DFT results

r2SCAN+U+V (U and V by linear response) predicts that MnCoF₆ (space group No. 2) (element: Co) has a largest magnetic moment on any atom calculated with r2SCAN+U+V of 3.30 μB.